{"compound": "bcc Mo Σ5 (310)[001] symmetrical tilt grain boundary with Fe impurity", "system": "areal solute density 1/0.78 nm⁻²", "method": "RPBE", "remark": "the same calculation in r2SCAN missed its lab check", "impurity segregation energy from substitutional solution in bulk molybdenum, energetically most favourable site (negative if bound) [eV]": -0.31}